Calculated properties

At the r2SCAN+rVV10 level, AsSb2Y3 in P-3m1 shows a ħω_p of 2.27 eV, a r.m.s. Fermi speed of 7.03 ×10⁵ m/s, a bulk resistivity × electron mean free path of 67.5 ×10⁻¹⁶ Ω m², a plasma frequency along the direction where it is lowest of 2.20 eV, a maximum Drude plasma frequency of 2.31 eV and a best-axis ρλ of 65.4 ×10⁻¹⁶ Ω m². At the r2SCAN level, AuPd7Te2 in I4/mmm shows a ħω_p of 4.38 eV, a r.m.s. Fermi speed of 4.68 ×10⁵ m/s, a bulk resistivity × electron mean free path of 14.0 ×10⁻¹⁶ Ω m², a plasma frequency along the direction where it is lowest of 3.86 eV, a maximum Drude plasma frequency of 5.27 eV and a best-axis ρλ of 10.9 ×10⁻¹⁶ Ω m².